Calculated properties

Formula & Symmetry & Case & Theory & Remark & Result \\
\hline
In5Ga3P3As5 & Pmm2 & - & TASK & - & theoretical widest gap near the Fermi level 1.072 eV; theoretical gap between filled and empty levels 1.072 eV \\
(100) NiTbSb$_2$ surface & P4/nmm, no. 129 & 4.3 Å thick & PBEsol+SOC & - & work function 4.07 eV \\
(010) CuRh$_5$Y$_6$ surface & Cmmm, no. 65 & 7.2 Å thick & DFT-PBEsol & - & theoretical band gap 0.00 eV \\
(11-20) Al$_2$In$_2$NP$_3$ surface & P3m1, no. 156 & 9.6 Å thick & DFT (r2SCAN) & - & ionization energy 5.45 eV \\
AlIr$_2$W & - & (110) surface slab, ca. 10 Å thick, outermost aluminum exchanged for nickel & hybrid DFT (HSE06) & - & theoretical band gap 0.00 eV \\
Ta$_5$Te$_2$ & I4/mmm, no. 139 & 2D sheet, 1 ML & HSE12s & - & theoretical band gap 0.00 eV \\
TiNiAl2 & P4/mmm & (110) surface, 10.0 Å film & DFT (r2SCAN) & - & work function 4.47 eV \\
Sn$_3$Sc$_5$ & P6$_3$/mcm, no. 193 & Ge$_\text{Sn}$ defect, x_Ge = 8.33% & r²SCAN+rVV10 & - & density of states within about 0.4 eV of the Fermi level 0.652 states/eV per atom \\
Fe2HfF8 & I-42m & - & PBEsol+U & - & net moment 0.73 μB/atom \\
Rb$_3$CsGe$_2$Cl$_6$Br$_2$ & Amm2, no. 38 & - & hybrid DFT (HSE06) & - & energy of formation -1.51 eV/atom \\
Ru3NiAl4 & Pmmm & - & HLE17 & - & density of states within about 0.4 eV of the Fermi level 0.408 states/eV per atom \\
ordered Mg$_7$In$_{0.5}$Ga$_{0.5}$ & P4/mmm, no. 123 & Li$_\text{Ga}$ defect, 1 out of 4 & PET-OMAD-S (machine-learned potential) & - & substitution energy 0.20 eV \\
(001) IrNb surface & Pmma, no. 51 & 4.8 Å thick & DFT-PBEsol & - & surface energy 2.31 J/m2 \\
PtRb$_4$As$_2$ & R-3m, no. 166 & - & AM05 & - & density of states within about 0.2 eV of the Fermi level 0.981 states/eV per atom \\
K$_2$HTiF$_7$ & P2$_1$/m, no. 11 & vanadium substituting for Ti, 1 out of 4 & hybrid DFT (HSE06) & - & lattice constant a 6.127 Å; lattice constant b 5.992 Å; lattice constant c 9.302 Å; mean distance from the doped site to its 6 nearest neighbours 1.842 Å; change in volume per atom -0.390 % \\
GeC & P4$_2$/mnm, no. 136 & - & r²SCAN+D3(BJ) & - & hole mass (harmonic mean over directions) 0.555 m_e \\
Ga$_4$N$_3$P & I-42m, no. 121 & C$_\text{N}$ defect (site 2 of 2), x_C = 16.7% & hybrid DFT (HSE06) & doubtful: the cells may be in different spin or electronic states, so their differences needn't come from the stated change & theoretical widest gap near the Fermi level 0.613 eV \\
(001) Au$_5$Pd$_4$Sc surface & P-1, no. 2 & 18.2 Å thick & DFT (r2SCAN) & - & density of states within about 0.2 eV of the Fermi level 0.316 states/eV per atom \\
TaLaGe & P4/nmm, no. 129 & - & HSEsol & - & theoretical band gap 0.00 eV \\
K$_2$O$_6$IBr & R3m, no. 160 & - & DFT (r2SCAN) & - & volume 17.3 Å³/atom \\
Zn$_5$Pd$_2$Ir & I4/mmm, no. 139 & - & r²SCAN+D3(BJ) & - & density of states within about 0.2 eV of the Fermi level 0.247 states/eV per atom \\
(001) HfTlSe$_2$Cl surface & P2$_1$/m, no. 11 & 8.5 Å thick & N12 & - & ionization energy 5.51 eV \\
Al$_3$Ga$_2$Sc$_3$N$_8$ & P3m1, no. 156 & v$_\text{Ga}$[0] defect (site 1 of 2), 64-atom simulation cell & hybrid DFT (HSE06) & - & mean outward shift of the defect site's first shell of neighbours 0.236 Å; largest shift of a host atom 0.247 Å \\
AgPt$_4$Te$_8$ & I-4m2, no. 119 & P$_\text{Te}$ defect (4-fold site), 1 out of 16 & DFT-PBEsol & - & density of states within about 0.4 eV of the Fermi level 0.377 states/eV per atom \\